Calculated properties

| crystal | symmetry | case | method | calculated E_gap [eV] |
|---|---|---|---|---|
| RbInBiH | P3m1, trigonal | using the RbGaBiH cell parameters | HSEsol | 0.9 |